Computed values

BiSbTe3 (space group P2/m), boron atom occupying a bismuth lattice site (B_Bi), alloy with ordered site occupancies
functional: HSE06
distance from the B atom to its nearest neighbour, Te (charge 0): 2.17 Å
displacement of the B atom from the lattice site (charge 0): 1.24 Å